First-principles data

formula	space group	theory	result
trigonal ordered Ba0.5Sr0.5GaSi	P-3m1	DFT-r2SCAN	shortest Ga–Si bond length 2.43 Å; shortest Sr–Si bond length 3.36 Å; shortest Ba–Ga bond length 3.50 Å
PaTiO4	P2/c	DFT-r2SCAN	m_e* (10° from a*) 1.2 m_e; effective mass m_n* for electrons 10° away from the c axis 9.6 m_e; electron effective mass along [010] 10 m_e
monoclinic CoTaTe2	P2_1/c	r2SCAN+rVV10	average net Bader charge per Co atom -0.26 e; average net Bader charge per Ta atom 1.21 e; average net Bader charge per Te atom -0.47 e
orthorhombic Pt3SiSr2	Pmm2	DFT-r2SCAN	calculated band gap in the presence of spin-orbit coupling 0.00 eV
tetragonal ordered Ba0.5Sr0.5AgO2	I4/mmm	DFT-r2SCAN	silver 4d occupation number per atom 9.4; Ag 4d-band center vs. E_F (occupied states) -4.18 eV; barium 5p occupation number per atom 5.9; Ba 5p-band center vs. E_F (occupied states) -11.03 eV; oxygen 2p occupation number per atom 5.2; O 2p-band center vs. E_F (occupied states) -2.47 eV
tetragonal Al9LaPd2	I4_1/amd	DFT-r2SCAN	aluminum 3p occupation number per atom 2.1; Al 3p-band center vs. E_F (occupied states) -4.24 eV
cubic FeMoRuZn	F-43m	DFT-r2SCAN	elastic constant C11 234 GPa; elastic constant C12 186 GPa; elastic constant C44 114 GPa
cubic CuPtScZr	F-43m	DFT-r2SCAN	CIELAB lightness L* 67; a* (CIELAB colour) 6; CIELAB b* (+ yellow, − blue) 10; CIE 1976 a,b chroma 12
tetragonal AuBa2In	P4/mmm	DFT-r2SCAN	CIELAB lightness L* 74; a* (CIELAB colour) 4; CIELAB b* (+ yellow, − blue) 10; CIE 1976 a,b chroma 11
tetragonal CeCs2I2Se2	I4/mmm	r2SCAN+rVV10 shifted to the HSE06 gap	ordinary refractive index at 589 nm 3.52; refractive index along the c axis at 589 nm 2.75
Y4AgSe3	Cmmm	DFT-r2SCAN	ω_p 3.10 eV; RMS Fermi velocity 3.71 ×10⁵ m/s; ρ_0 × λ 21.2 ×10⁻¹⁶ Ω m²; min. plasma freq. 2.91 eV; ħω_p (max) 3.38 eV; ρ_0λ along the best axis 18.7 ×10⁻¹⁶ Ω m²
cubic CoNiVZn	F-43m	DFT-r2SCAN	CIELAB lightness L* 80; a* (CIELAB colour) 2; CIELAB b* (+ yellow, − blue) -6; CIE 1976 a,b chroma 6
LaY2Ni4Ga2	C2/m	DFT-r2SCAN	imaginary part of the interband dielectric function at 0.5 eV 76; imaginary part of the interband dielectric function at 0.75 eV 46; imaginary part of the interband dielectric function at 1 eV 33; imaginary part of the interband dielectric function at 1.25 eV 27; imaginary part of the interband dielectric function at 1.5 eV 21; imaginary part of the interband dielectric function at 2 eV 18
Cu6FeO8	Fm-3m	r2SCAN+U	R(450 nm) 23 %; R(550 nm) 26 %; R(633 nm) 22 %; R(650 nm) 22 %
tetragonal Ba2InIrN	P4/mmm	r2SCAN+rVV10	imaginary part of the interband dielectric function at 0.5 eV 72; imaginary part of the interband dielectric function at 0.75 eV 41; imaginary part of the interband dielectric function at 1 eV 38; imaginary part of the interband dielectric function at 1.25 eV 28; imaginary part of the interband dielectric function at 1.5 eV 15; imaginary part of the interband dielectric function at 2 eV 6.5
tetragonal CaF11Pd2	I4/mcm	DFT-HSE06	calculated energy band gap 0.1 eV